Computed values

formula & case & theory & remark & ¹¹⁵In NQCC (C_Q) [MHz] \\
\hline
amorphous In-Zn-O with In:Zn = 5:1 & In atom (bonded to 6 O at 2.08 to 2.33 Å), defect-free, quenched sample 4 & r2SCAN with semicore states & such values missed their lab check, which had only other elements; a learned potential made the glass; the sign means little, as η is near 1 & 249 \\